With DFT-PBEsol, we obtain for the ordered Mg$_{0.8}$Zn$_{0.2}$O(001) surface (Immm) (d$_{slab}$ = 22.4 Å) an E$_{vac}$ − E$_{VBM}$ of 4.64 eV. Calculations on an ultrathin sheet of BiInSe$_{2}$Te (R3m) (1-layer) with optB86b-vdW yield an E$_{vac}$ − E$_{VBM}$ of 5.43 eV.